Simulation summary

Q: What does LAK on r²SCAN geometries give for an O atom (bonded to 1 In, 1 Ga and 1 Zn at 1.86 to 2.21 Å) in low-density amorphous structure of InGaZnO4 at 5.24 grams per cubic centimetre (defect-free, quenched sample 5) (remark: such values missed their lab check; a learned potential made the glass)?
A: The C_Q(¹⁷O) is 4.92 MHz.

Task: estimate the r²SCAN result for Ta substituting for Al at the Σ3 (111)[1-10] symmetric tilt grain boundary in CsCl-type RhAl (one solute atom per 0.61 nm²) (remark: not checked against measurements; the fracture surfaces are metastable).
Answer: solute-induced change in the work of separation per solute atom in the Rice-Wang model, lowest-energy site on either fracture surface (negative = embrittling) -1.01 eV, areal change in separation energy caused by the solute, for the most favorable site on either fracture surface -0.26 J/m² and solute segregation energy to the free surface of RhAl, substitutional bulk reference, most favourable site on either fracture surface (negative favours segregation) -1.44 eV

Q: What does ωB97X-D3(BJ) give for gaseous Fe(C2H4)(CO)4 (name: tetracarbonyl(ethylene)iron)?
A: The Hirshfeld partial charge on iron is -0.04 e, the q_Hirshfeld(C2H4) is -0.04 e, the minimum Hirshfeld fragment charge of one carbonyl ligand is -0.01 e and the Hirshfeld charge of the most positive CO ligand is 0.06 e.

Q: What does HSE06-D3(BJ)//r²SCAN+rVV10 give for the reaction Hf(CH3COO)2* + CH3COOH(g) → Hf(CH3COO)3* + H* (on O) at a top Hf atom (originally bonded to 6 O) on bare monoclinic HfO2(-111) (1.31 nm² cell) (remark: not checked against measurements; a state may be metastable)?
A: The reaction energy of ligand uptake is -1.88 eV.

Task: estimate the ωB97M-V//ωB97X-D3(BJ) result for gaseous WCl5(NEtMe) (name: pentachloro(ethylmethylamido)tungsten) (remark: the ion is at best metastable).
Answer: energy change of the cation on relaxation from the neutral geometry -0.92 eV

Task: estimate the transition-state theory on HSE06-D3(BJ)//r²SCAN+rVV10 result for the reaction O-H* + Ru(tmm)(CO)3 → O-Ru(CO)3(tmm·H)* (Ru(tmm)(CO)3 = tricarbonyl(trimethylenemethane)ruthenium) at a full inhibitor layer of 1,2,4-triazole (bound by triazole + OH* → C2H2N3* + H2O; 3.4 per nm²) on a-SiO2 slab with 4.1 surface OH per nm² (1.45 nm² cell, gas at 10 Pa) (remark: not checked against measurements; an unconfirmed saddle; one patch of a glass that a learned potential made; the product can fall back, so it assumes a further step that takes 1 s; the slab has a lower form; with estimated vibrations).
Answer: log10(net TOF / s⁻¹) at 150 °C, without competing reactions -37.0, log10(net TOF / s⁻¹) at 250 °C, without competing reactions -32.7 and log10(net TOF / s⁻¹) at 350 °C, without competing reactions -29.7

Task: estimate the r²SCAN+rVV10 result for the reaction APTES → SiC9H23NO3* (in which the surface's N-Si bond parts; APTES = (3-aminopropyl)triethoxysilane) on amorphous Si3N4 with surface densities of 4.3 NH2 and 4.3 NH per nm² (1.16 nm² cell) (remark: one patch of a glass that a learned potential made; the slab has a lower form).
Answer: net Bader charge of the reacting Si atom at the TS 3.12 e

Task: estimate the HSE06-D3(BJ)//r²SCAN+rVV10 result for the reaction Ni(acnac)* + Hacnac(g) → Ni(acnac)2* + H* (on O) (acnac = 4-iminopent-2-en-2-olate) at a top Ni atom (originally bonded to 5 O) on clean NiO(100) (1.38 nm² cell) (remark: not checked against measurements).
Answer: reaction energy of ligand uptake -1.59 eV

Q: What does HSE06 give for an In vacancy with added 3 H near the interface of amorphous Al2O3 on amorphous In3GaZn2O8 (2.3 Å into the amorphous In3GaZn2O8 from interface 1) (remark: one site in one model)?
A: The total spin moment in charge state 0 is 0.00 μB.

Task: estimate the r²SCAN on r²SCAN+rVV10 geometries result for 2H-MoS2 (P63/mmc) with P on 2.08% of the S sites (7.7×10²⁰ cm⁻³) (bulk layered crystal, periodic array of neutral dopants, at the undoped r2SCAN+rVV10 lattice, no spin-orbit coupling) (remark: the same calculation in HSE06 missed its lab check).
Answer: Drude optical mass parallel to c for the rigid valence bands of the undoped host with the same number of holes 1.07 m_0 and m_opt,⊥c of the pristine host under rigid-band hole doping to the same carrier concentration 0.781 m_0

Q: What does HSE06-D3(BJ)//r²SCAN+rVV10 give for the reaction Zn* + SiF4(g) → [1 Si in Zn's place, with 2 F adsorbed]* + ZnF2(g) at a top Zn atom (originally bonded to 3 O) on bare wurtzite ZnO(10-10) (1.34 nm² cell) (remark: not checked against measurements)?
A: The energy change of the conversion reaction is 0.56 eV.

Task: estimate the HSE06 result for the (V_O + V_O) complex in hexagonal GeO2 (charge -1, spin 1/2, about C2 symmetry, nucleus: O with 2 Ge at 1.72 to 1.80 Å, 3.78 Å from the atom with the most spin, mean of 2 alike).
Answer: isotropic ¹⁷O HFCC -47.7 MHz, oxygen-17 anisotropic hyperfine constant b, defined by A∥ = a + 2b -6.54 MHz, nuclear quadrupole coupling constant of ¹⁷O -7.37 MHz, ηQ 0.60, atomic spin population (Voronoi partitioning) 0.042 electrons and Ns↑ − Ns↓ in the atom's PAW sphere 0.005 electrons

Task: estimate the HSE06 result for near-interface V_O, monoclinic HfO2(001) on amorphous SiO2 (4.8 Å into the amorphous SiO2 from interface 1, at a site bonded to 2 Si) (remark: one site in one model; a metastable level; this method missed its lab check).
Answer: vertical trap level, charge +2 to +1, above the monoclinic HfO2 valence band edge 4.54 eV, energy gained by relaxing the defect in charge state +1 from the geometry of charge state +2 2.72 eV and ΔQ = (Σ mi ΔR_i²)^½ between charge states +2 and +1 10.5 amu^½ Å

Q: What does r²SCAN molecular dynamics give for one impact of a neutral 25 eV He atom on bare W(100) (incident along the normal, on a line that passes 0.19 Å from W 1.5 Å below the top and 0.21 Å from W 4.7 Å below the top, slab at 0 K, depths below the host's highest atom, negative above it) (remark: one trajectory, not a mean)?
A: The nearest-neighbor distance dNN of the projectile at 0.4 fs is 3.52 Å, the nearest-neighbor distance dNN of the projectile at 2.3 fs is 3.02 Å, the nearest-neighbor distance dNN of the projectile at 4.1 fs is 2.59 Å, the nearest-neighbor distance dNN of the projectile at 6.1 fs is 2.28 Å, the nearest-neighbor distance dNN of the projectile at 8.1 fs is 1.73 Å and the nearest-neighbor distance dNN of the projectile at 10.3 fs is 1.12 Å.

Q: What does r²SCAN give for near-interface V_O in a HfO2/SiO2/Si(001) heterostructure (0.9 Å into the amorphous SiO2 from interface 4, the lower (001) face of Si against SiO2, at a site bonded to 2 Si) (remark: one site in one model; one charge is only metastable; not converged with the cell's size; the same calculation in HSE06 missed its lab check)?
A: The (+2/0) charge transition level above the Si VBM is -0.55 eV.

Q: What does r²SCAN give for heavily tellurium-doped 3C-SiC (F-43m) with 1.56% silicon-site substitution (7.6×10²⁰ cm⁻³) (periodic array of neutral dopants, at the undoped r2SCAN lattice, no spin-orbit coupling) (remark: not checked against measurements)?
A: The folding-corrected band slope dE/dk at the Fermi surface relative to the undoped band's is 0.98, the Bloch character of the unfolded band at the Fermi energy is 90 %, the relative Te weight in the band's Fermi-surface states is 12 % and the contribution of the replaced host atom to the band at the Fermi surface before doping is 1.1 %.

Task: estimate the r²SCAN+rVV10 result for a Pbcn HfO2 (100) slab in vacuum (5 cation layers) (indexed on a 4.9 × 5.7 × 5.2 Å cell, bare) (remark: not checked against measurements).
Answer: surface stress fxx (x along the 5.20 Å cell edge, tensile > 0) -3.99 N/m, surface stress in the in-plane direction orthogonal to the 5.20 Å edge of the surface cell (positive values tensile) -0.74 N/m and abs. shear surface stress (along the 5.20 Å cell axis) 0.00 N/m

Task: estimate the LDA result for a (110) superlattice of perovskite SrTiO3 and BaTiO3 (1 and 1 cation planes in turn, stress-free, space group Pm, pseudocubic axes a ≤ b) (remark: not checked against measurements).
Answer: unit cell parameter a 3.907 Å, unit cell parameter b 3.907 Å, c-axis length 3.891 Å, unit-cell volume per formula unit (V/Z) 59.39 Å3, mean angle subtended at a shared anion by adjacent octahedral cations 175.9 deg and maximum deviation of the cell angles from 90° 0.1 deg

Task: estimate the r²SCAN + SOC result for hexagonal WC in P-6m2 (r2SCAN structure).
Answer: product of bulk resistivity and electron mean free path for current along a, with constant mean free path 30.4 ×10⁻¹⁶ Ω m², ρ₀λ product along c (constant mean free path approximation) 34.3 ×10⁻¹⁶ Ω m² and resistivity scaling figure of merit ρλ (constant-λ approximation, from orientation-averaged σ) 31.6 ×10⁻¹⁶ Ω m²

Task: estimate the rev-vdW-DF2//r²SCAN+rVV10 result for the reaction [C6H6N]* + HfCl4 → Cl* + [C6H6N]HfCl3 at a full inhibitor layer of aniline (bound by aniline + OH* → C6H6N* + H2O; 4.5 per nm²) on a-Al2O3 slab with 7.2 surface OH per nm² (1.11 nm² cell) (remark: not checked against measurements; from a constrained structure, not a true saddle; one patch of a glass that a learned potential made; the constraint may raise the top; the slab has a lower form; the true top may be higher).
Answer: apparent activation energy relative to the separated reactants 2.03 eV and activation barrier from the adsorbed state 2.33 eV

Q: What does DD-r²SCAN give for a C_i center in beta-Ga2O3 in C2/m (net spin 1 μB at charge +3 and 0 μB at charge +2, in a metastable form at charge +2) (remark: one charge is never the lowest (negative U); a lower electronic state was found; one vibration describes it poorly; the host also self-traps holes; such barriers missed their lab check, and real ones can be far lower)?
A: The classical barrier to hole trapping by the defect in charge state +2, from configuration-coordinate curves is 0.12 eV and the nonradiative hole capture barrier in the Marcus approximation, charge state +2 before capture is 0.06 eV.

Task: estimate the B2GP-PLYP-D3(BJ)//ωB97X-D3(BJ) result for OH⁻ formation from gaseous SiCl2(OH)2 by electron-induced ion-pair dissociation, leaving SiCl2(OH)⁺ (remark: not checked against measurements).
Answer: minimum energy thermochemically required for the reaction at 0 K 11.34 eV

Q: What does r²SCAN+rVV10 give for 1H-WS2 monolayer, free-standing, with one top-side S point vacancy and one Sb atom (remark: this method missed its lab check)?
A: The binding energy at the most stable site, relative to the free atom (positive = bound) is 3.00 eV, the transition-state energy for penetration relative to the free atom is 4.96 eV, the most favourable site energy per Sb atom relative to bulk Sb is -0.21 eV, the ETS for penetration vs. bulk Sb is 7.75 eV, the energy change from an adatom on the pristine sheet to the most stable site is -2.76 eV and the saddle-point energy for permeation through the sheet, relative to an adatom on the pristine sheet is 5.20 eV.

Task: estimate the RPBE result for the Au adatom on Al/Au-terminated fluorite AuAl2(110) (ideal cut) (remark: not checked against measurements; may depend on the cell's size; this ideal face wouldn't be stable in equilibrium).
Answer: E_form^eff (T = 300 °C, vs. bulk crystal at exact stoichiometry) -0.32 eV

Q: What does HSE06 on r²SCAN+rVV10 geometries give for P21/c-phase ZrO2 with 3.12% of the cation sites taken by Y and 1.56% of the anion sites taken by F (stress-free, one quasi-random Zr31YO63F cell) (remark: not checked against measurements)?
A: The theoretical E_gap (counting any defect levels) is 5.2 eV.

Task: estimate the CCSD(T)//PBE0-D3(BJ) result for the gas-phase reaction VO(OtBu)3 → VO(OH)(OtBu)2 + Me2C=CH2 (remark: not checked against measurements).
Answer: molar enthalpy of reaction, Δ_rH_m, at 298 K 83.3 kJ mol⁻¹

Q: What does rev-vdW-DF2 give for CHC(CH)N on Mo(111)?
A: The net Bader charge of the adsorbate is -2.24 e, the change in work function due to adsorption of one adsorbate per 1.2 nm² is -0.13 eV and the harmonic ν_max of the adsorbate is 2999 cm⁻¹.

Q: What does RPBE//r²SCAN+rVV10 give for the reaction SiCl3* → SiCl2* + Cl* (decomposition of an adsorbed fragment; the group's Cl moves to a surface Si atom that is two bonds from its site, and its Si atom bonds to a surface Ge atom that is two bonds from its site) at the two atoms of one dimer (Si-SiCl3 and Si-Cl) on otherwise clean pseudomorphic Si0.5Ge0.5(001)-2×1 on Si (−2.0% in-plane strain) (2.36 nm² cell) (remark: r2SCAN+rVV10 missed its lab check on barriers; a state with two lone dangling bonds may have a lower, spin-polarized form; one random arrangement of the alloy; the reference surface relaxed to a lower form)?
A: The activation energy barrier (Ea) is 0.70 eV and the activation energy for the back reaction is 0.49 eV.

Task: estimate the HSE06 + Boltzmann transport with a constant relaxation time result for Pd5TlAs in P4/mmm (r2SCAN structure) (remark: the same calculation in r2SCAN missed its lab check on Hall coefficients for a constant mean free path; a component's sign depends on the scattering that is assumed).
Answer: initial slope dρ_H/dB of the ordinary Hall resistivity for B ∥ a at 295 K (negative if electron-like) 2.80 ×10⁻¹⁰ m³/C, weak-field ordinary Hall constant at 295 K for a c-axis field (positive if hole-like) 3.99 ×10⁻¹⁰ m³/C and directionally averaged low-field Hall coefficient R0 at T = 295 K 3.19 ×10⁻¹⁰ m³/C

Q: What does r²SCAN + Boltzmann transport with electron-phonon scattering give for Li2AgIn in F-43m (remark: this method missed its lab check)?
A: The resistivity due to electron-phonon scattering at 295 K is 7.86 μΩ-cm and the carrier mean free path of the electrons at 295 K, as the ρλ product over the electron-phonon resistivity is 12.4 nm.

Task: estimate the ωB97M-V//ωB97X-D3(BJ) result for bond cleavage in isolated SiCl3(OAc)⁻ giving SiCl3 + OAc⁻ (remark: not checked against measurements).
Answer: reaction energy for dissociation at 0 K 2.38 eV

Q: What does r²SCAN + one-dimensional multiphonon theory with HSE06 coupling give for an Os_Zr center in m-ZrO2 (net spin 3 μB at charge +1 and 2 μB at charge 0) (remark: from an extrapolated curve; other routes probably dominate; such values missed their lab check badly, and real capture can be far faster)?
A: The direct multiphonon-emission cross section for conduction-band electron capture at 300 K, q = +1 is 3.8e-19 cm².